Compound  Space group  System  observed  Functional  IP [eV]
MgZn7O8  P3m1  (11-20) surface, ending in MgZn3O4 over Zn4O4, from the bulk band edges  -  hybrid DFT (HSE06)  6.8
copper indium sulfide (110) surface  Pna2_1  CuS-terminated, with S beneath, from the bulk band edges  CuInS2 (I-42d): ionisation energy = 5.05 eV  DFT (r2SCAN)  5.5
CZGSe (102) surface  I-4  Cu2ZnGeSe4-terminated, with Cu2ZnGeSe4 beneath, from the bulk band edges  -  hybrid DFT (HSE06)  5.7
Ba2Y2O5  C2/m  (100) surface, ending in O over Ba, from the bulk band edges  -  DFT (r2SCAN)  3.5
Al4CuGaSe8 (001) surface  P-42m  terminated by a half-occupied layer of Cu, with 2 Se beneath, from the bulk band edges  -  DFT (r2SCAN)  5.3
Nb2PtRuSn2 (101) surface  I-42d  terminated by a half-occupied layer of Pt, with NbSn and Pt beneath, from the bulk band edges  -  DFT (r2SCAN)  4.8
2H delafossite AlAuO2 (10-11) surface  -  O-terminated, with Au (out of AuO) and Al beneath, from the bulk band edges  -  hybrid DFT (HSE06)  5.8
C3H8Cl5N2NaO2Os (101) surface  P-1  H-terminated, with O beneath, from the bulk band edges  -  hybrid DFT (HSE06)  6.5
rubidium hexachlorostannate (331) surface  Fm-3m  terminated by 2 Cl (out of RbCl3), with RbCl (out of RbCl3) and Sn beneath, from the bulk band edges  -  r2SCAN+rVV10  7.6
Ca2(C2O4)Cl2·2H2O (110) surface  C2/m  Ca-terminated, with OH beneath, from the bulk band edges  -  hybrid DFT (HSE06)  7.3
yttrium(III) nitrate (101) surface  P2_1/c  terminated by a half-occupied layer of O, with a half-occupied layer of N2O4, YO, a half-occupied layer of O and NO beneath, from the bulk band edges  -  hybrid DFT (HSE06)  9.4
Bi3ScSe6 (100) surface  P2_1/m  BiSe-terminated, with Se beneath, from the bulk band edges  -  r2SCAN+rVV10  4.7
B2MgO5Sr (10-1) surface  P2_1/c  O-terminated, with a half-occupied layer of B4O4, O, O and Mg beneath, from the bulk band edges  -  DFT (r2SCAN)  7.1
yttrium(III) iodide (10-17) surface  R-3  I-terminated, with I and Y beneath, from the bulk band edges  -  hybrid DFT (HSE06)  7.0
ordered MgSnAs0.5P1.5 (11-1) surface  C2  MgSnP2-terminated, with MgSnAsP beneath, from the bulk band edges  -  hybrid DFT (HSE06)  5.6
O9P2Ti2 (010) surface  P-1  terminated by a half-occupied layer of O, with P beneath, from the bulk band edges  -  DFT (r2SCAN)  9.8